Simulation summary

Crystal & Symmetry & System & Method & Remark & Result \\
\hline
reaction Zr(cyclo[C(CH2)CHCHCHCH])(CH3O)(MeCp)(CH3)* → Zr(CH3O)(MeCp)(CH3)* + cyclo[C(CH2)CHCHCHCH]* on Al-terminated D023-ZrAl3(110) & - & - & harmonic transition-state theory on rev-vdW-DF2 & this method missed its lab check on barriers; the saddle is mainly another motion than the bond's breaking & log10 k$_{fwd}$ (s⁻¹) at 200 °C 0.4; log10 k$_{fwd}$ (s⁻¹) at 300 °C 2.5; log10 k$_{fwd}$ (s⁻¹) at 400 °C 4.0; log10 of the backward rate constant in site⁻¹ s⁻¹ at 300 °C and unit coverages -2.7 \\
a-InZnO (In:Zn = 1:3) & - & O atom (bonded to 3 In and 1 Zn; 3.60 Å from the defect) at an O vacancy holding one H (charge +1; as H on metal; the missing O was bonded to 3 In and 1 Zn; nearest metals In at 2.0 Å, In at 2.3 Å, Zn at 2.6 Å, In at 2.7 Å and In at 3.6 Å) & LAK on r²SCAN geometries & such values missed their lab check; a learned potential made the glass & ¹⁷O quadrupolar coupling constant C_Q -1.77 MHz \\
rutile GeO$_{2}$ & - & defect pair of As substituting for Ge and F substituting for O, +1 charge state, S = 1/2, symmetry close to Cs & r²SCAN on HSE06 geometries & this charge is never the stable one & combined contribution of all arsenic atoms to the net spin magnetisation 0.33 electrons; combined contribution of all fluorine atoms to the net spin magnetisation 0.06 electrons; combined contribution of all germanium atoms to the net spin magnetisation 0.05 electrons; combined contribution of all oxygen atoms to the net spin magnetisation 0.55 electrons \\
amorphous-state ZrF$_{4}$ & - & reaction ZrH2* + 2 F* → Zr vacancy + ZrH2F2(g) at a top Zr atom (originally bonded to 6 F), A = 1.39 nm² per surface cell & rev-vdW-DF2//r²SCAN+rVV10 & not checked against measurements; one site of one small amorphous model & etch product desorption energy 2.90 eV \\
alpha-quartz SiO$_{2}$ & P3$_{2}$21, #154 & defect pair of P substituting for Si and Zr substituting for Si, charge 0, spin 1/2, about C1 symmetry, nucleus: O with 1 P at 1.58 Å and 1 Zr at 1.99 Å, 1.58 Å from the atom with the most spin & r²SCAN on HSE06 geometries & this charge is never the stable one & oxygen-17 quadrupole coupling constant (QCC) -5.18 MHz; site spin magnetisation (Voronoi-cell integration) 0.017 electrons \\
bare Ru(0001) & - & band of the symmetric Ru-Al stretch of Al bonded to three Ru (one mode per cell) at the reacting site after the step AlMe2* → AlMe* + Me* (earlier: AlMe3 monomer dissociates at its bond to Me), 1.0 nm² cell & r²SCAN+rVV10 & not checked against measurements; one Me had left the Al atom beforehand, which the equation doesn't show; the product may have lower forms & infrared band strength per cell for out-of-plane polarisation 0.2 km/mol \\
CH$_{3}$CCHC(ads) on Rh(100) & - & - & rev-vdW-DF2 & this method missed its lab check & formation energy ΔE$_{f}$ with respect to gaseous CH$_{4}$ and H$_{2}$ 3.35 eV \\
B diffusion along the Σ19 (116)[1-10] symmetric tilt grain boundary in bcc Mo & - & - & DFT-r2SCAN & this method missed its lab check & sum of migration energy along [1$\bar{1}$0] and any defect formation energy 1.37 eV \\
the reaction ScCp2Cl(g) + 5/2 SiH2Cl2(g) → ScSi(s) + 3/2 SiCl4(g) + 2 CpH(g) + 3/2 H2(g) & - & - & r²SCAN+rVV10//rev-vdW-DF2 & this method missed its lab check, putting depositions too far uphill & reaction energy without zero-point or thermal corrections 1.89 eV; reaction Gibbs energy at 200 °C with all gaseous species at partial pressures of 1 bar 1.21 eV; reaction Gibbs energy at 300 °C with all gaseous species at partial pressures of 1 bar 1.07 eV; reaction Gibbs energy at 400 °C with all gaseous species at partial pressures of 1 bar 0.94 eV \\
one Cl atom replacing one O atom in amorphous In-Ga oxide (In:Ga atomic ratio 1:1) & - & O site, first coordination shell in the undefected structure: 3 Ga at 1.85, 1.88, 2.04 Å & DD-PBE0 & a learned potential made the glass; not checked against measurements; one site in one model & Fermi level, counted upwards from the conduction band minimum, at which the ion takes two electrons and parts into a neutral O vacancy and a distant ion (charge +1) 0.20 eV \\
[Cu(NH$_{3}$)$_{4}$(H$_{2}$O)]³⁺ in aqueous solution & - & square-pyramidal, spin multiplicity 1 & ωB97M-V/SMD//B3LYP-D4 with no outer waters & - & IAO-derived charge on the copper atom 1.49 e; avg. IAO charge per bound NH3 0.37 e; IAO fragment charge of coordinated H2O 0.04 e; charge of the most positive hydrogen atom in the intrinsic atomic orbital basis 0.429 e \\
amorphous Al$_{2}$O$_{3}$ sandwiched between two W(110) electrodes & - & W atom (bonded to 14 W at 2.73 to 3.22 Å; 4.4 Å into the electrode from the electrode's outer plane) in a stack & DFT-r2SCAN & one small model of the interface; the stack has a lower, rebuilt form & Bader partial charge q of tungsten (ground state) -0.02 e \\
hydroxylated m-HfO$_{2}$(001) surface at a bridging OH coverage of 7.6 nm⁻² & - & band of the bend of OH bonded to two Hf (the 3rd highest in wavenumber of 5 such; 3 modes per cell) at the reacting site before the step O-H* + HfCl4 → O-HfCl3* + HCl, A$_{cell}$ = 1.1 nm² & rev-vdW-DF2 & not checked against measurements; less sure, as it couples to atoms that were held & infrared band strength per cell for out-of-plane polarisation 35 km/mol \\
monoclinic ZrO2 & P21/c & Al on Zr's site next to C on O's site, charge +2, spin 1/2, on the O site with 3 Zr at a mean 2.09 Å, about C1 symmetry, nucleus: O with 1 C at 1.34 Å and 2 Zr at 2.10 to 2.36 Å, 1.34 Å from the atom with the most spin & r²SCAN on HSE06 geometries & in a test radical the isotropic part was over 25% off the all-electron value & ¹⁷O isotropic hyperfine coupling constant -19.3 MHz; anisotropic ¹⁷O hyperfine coupling constant b (A∥ = a + 2b) -17.4 MHz \\
fluorinated silicate glass (SiOF) containing 7 at.% F (Si$_{36}$F$_{8}$O$_{68}$ cell) & - & reaction Si-F + H2S → Si-SH + HF of one molecule with one Si-F bond, one 1.58 Å bond sampled as typical, leaving F initially bonded to 1 Si, attacked Si lying 1.58 Å from its F neighbour and 1.61, 1.61 and 1.61 Å from its three O neighbours & rev-vdW-DF2 on r²SCAN+rVV10 geometries & barely checked against measurements; the glass is a bond-switching model; probably about 0.2 eV too low, to judge by coupled cluster on molecules & reaction barrier measured from the free molecule and the empty glass 1.64 eV; transition-state energy above the molecule's lowest state beside the bond 0.81 eV \\
otherwise H-covered Ge(001)-2×1, with its top layer of Si & - & loss peak (mostly the Si-H stretch of SiH2 bonded to two Ge; the higher in wavenumber of 2 such) in the infrared difference spectrum (after less before, reacting groups only, field normal to the surface, 20 cm-1 line width) of the step Cl* + H* → HCl(g) (with both atoms from the first of two neighbouring top atoms that aren't dimerised (SiH-Cl and SiH-H); each site atom also has an outer H), 2.6 nm² cell & r²SCAN+rVV10 & the product may have lower forms & harmonic frequency 2224 cm^-1 \\
flat-constrained layered hexagonal Zn$_{0.67}$Mg$_{0.33}$O with 4.17% Se substitution on the anion sublattice & - & no applied stress, one SQS realization with cell contents Zn$_{32}$Mg$_{16}$O$_{46}$Se$_{2}$ & DFT-r2SCAN & not checked against measurements & relative energy with respect to the wurtzite phase 87.1 meV per formula unit \\
otherwise bare InN(10$\bar{1}$0) & - & reaction NH3(g) + CH3* → NH2* + CH4(g) (exchange with a surface group; the molecule's H atom bonds to the surface group's C atom, and the rest of the molecule stays on the surface) at a surface In atom, adjacent N-H group, surface supercell of 1.61 nm² & r²SCAN+rVV10 & not checked against measurements; includes a rearrangement after desorption & E$_{des}$ of the gaseous product -0.06 eV \\
unsupported (111) thin film of brookite-phase TiO$_{2}$ with 6 cation layers & - & indexed with a = 9.2 Å, b = 5.4 Å, c = 5.1 Å, no adsorbates & r²SCAN+rVV10 & not checked against measurements; the k-mesh can miss a band edge & energy from the valence band maximum to the vacuum level (average of both surfaces) 7.60 eV; average electron affinity (EA) of the top and bottom surfaces 4.81 eV; calculated band gap E$_{g}$ (counting any surface states) 2.8 eV \\
amorphous multicomponent oxide with In, Ga and Zn cations in a mole ratio of 5:1:6 & - & O atom (bonded to 2 In and 1 Ga; to 3 In and 1 Ga without the defect; 2.69 Å from the defect) at an O vacancy (charge 0; the missing O was bonded to 2 In and 1 Ga; nearest metals In at 1.6 Å, Ga at 1.7 Å, In at 2.4 Å, Zn at 3.3 Å and In at 3.6 Å) & LAK on r²SCAN geometries & such values missed their lab check; a learned potential made the glass; it may ionize in a larger cell & ¹⁷O quadrupolar coupling constant C_Q -4.72 MHz \\
SnO$_{2}$ with an amorphous structure & - & reaction Sn-O + HCl → Sn-Cl + H-O of one molecule with one Sn-O bond, one typical bond, r = 2.05 Å, θ(Sn–O–Sn) = 102°/130° to it, nearest neighbors of attacked Sn: 6 O, of leaving O: 3 Sn & PBE0-D3(BJ) on r²SCAN+rVV10 geometries & a learned potential made the glass & calculated E$_{g}$ (Γ point, unreacted cell without the molecule) 3.08 eV \\
rhombohedral Sb$_{2}$Te$_{3}$ & - & Pd interstitial defect, under the most favourable growth conditions for the dopant, Δμ_Pd = -0.87 eV relative to the elemental phase & r²SCAN+rVV10 with HSE06 band edges & an unsure finite-size correction; a lower state may be missing; not checked against measurements & formation energy in the 0 charge state with the Fermi level at the valence band maximum 1.10 eV; defect formation energy at mid-gap 1.10 eV \\
reaction 2 Co(s) + SiH4(g) → Co2Si(s) + 2 H2(g) & - & - & rev-vdW-DF2 & not checked against measurements & reaction energy without zero-point or thermal corrections -1.54 eV; reaction Gibbs energy at 200 °C with all gaseous species at partial pressures of 1 bar -2.03 eV; reaction Gibbs energy at 300 °C with all gaseous species at partial pressures of 1 bar -2.12 eV; reaction Gibbs energy at 400 °C with all gaseous species at partial pressures of 1 bar -2.22 eV \\
vapor-phase conversion of Mo(C$_{6}$H$_{6}$)(CO)$_{2}$ into MoH(C$_{6}$H$_{6}$)(CH$_{3}$)(CO)$_{2}$ via CH$_{4}$ oxidative addition & - & - & PBE0-D3(BJ)//ωB97X-D3(BJ) & the same calculation in ωB97M-V missed its lab check on transition metals' reaction enthalpies; the path may end in a higher isomer of the product & reaction enthalpy ΔH$_{r}$ (298 K) -7.8 kJ/mol \\
ZrSi2 & Cmcm & Au on Zr's site, rich limits set by the pure elements or spontaneous vacancies, ignoring other compounds & PBEsol on r²SCAN geometries & not checked against measurements & defect formation energy of dissolved Au, Zr-rich chemical potentials, bulk Au reference 4.05 eV; defect formation energy of dissolved Au, Si-rich chemical potentials, bulk Au reference 1.77 eV \\
gas-phase dissociative ionization e⁻ + Mn(OH)(acac) → Mn(acac)⁺ + OH + 2 e⁻ & - & acac: acetylacetonato & ωB97M-V//ωB97X-D3(BJ) & not checked against measurements & thermodynamic threshold (T = 0 K) 10.55 eV \\
splitting of SiF$_{2}$N(CH$_{3}$)$_{2}$* into N(CH$_{3}$)$_{2}$* + SiF$_{2}$* on the mixed cobalt/silicon-terminated CoSi$_{2}$(110) surface & - & - & r²SCAN+rVV10//rev-vdW-DF2 & the same calculation in rev-vdW-DF2 missed its lab check; the saddle has no imaginary mode on a rigid slab & E$_{a}$ from the adsorbed reactant 0.80 eV \\
one F atom replacing one O atom in amorphous Ga-Zn oxide (Ga:Zn atomic ratio 5:1) & - & mean over 7 sites with 2 Ga around the defect's anion & DFT-HSE06 & a learned potential made the glass; not checked against measurements; a lower hop is often missed; one hop doesn't show how mobile it is & minimum hopping barrier E$_{b}$ of F in charge state +1 1.26 eV \\
cubic NiAl & Pm$\bar{3}$m, #221 & kink in the [1$\bar{1}$1]-oriented step on the (110) surface, unreconstructed (6 5 $\bar{2}$) vicinal slab, 8.3 Å between kinks, 7.7 Å terraces, kink with a deficit of 0.5 Al atoms relative to the crystal and its terraces, 9-fold coordinated Al (neighbours within 2.98 Å) & DFT-PBEsol & - & outward displacement from the bulk position normal to the vicinal surface 0.04 angstrom; average bond length change relative to bulk 0.3 % \\
wurtzite AlN with Zr on 6.25% of the cation sites and compensating vacancies on 2.08% of the cation sites & - & (0001) film at -2% biaxial strain, one quasi-random Al44Zr3N48 cell, lowest unconstrained path found for polarization reversal in 48 formula units & HSE06 on r²SCAN+rVV10 geometries & not checked against measurements & energy barrier for polarization reversal 75.0 meV per formula unit \\
PH$_{3}$ on the bare GaSb(110) surface & - & molecularly adsorbed at 0.63 per nm² & HSE06-D3//r²SCAN+rVV10 & the same calculation in r2SCAN+rVV10 missed its lab check & energy of adsorption, negative when adsorption is favorable -0.96 eV \\
Si_2O≡Si• dangling bond with added OH, near the HfSiO$_{4}$/Si(001) interface & - & interface 2 (lower Si(001) face in contact with HfSiO$_{4}$), 0.6 Å into the Si & DFT-HSE06 & one site in one model; the site was built around H, so may be tight; a lower structure may be missing; not checked against measurements & BE relative to a free OH radical (positive = bound), charge state 0 initial and final 4.85 eV; OH dissociation energy to the free OH radical, Fermi level at the valence-band edge of silicon 4.48 eV; binding energy relative to an isolated OH radical (positive if bound), E$_{F}$ at the middle of the Si gap 4.85 eV; OH binding energy vs. the free radical, positive when bound, E$_{F}$ at the Si CBM 4.85 eV \\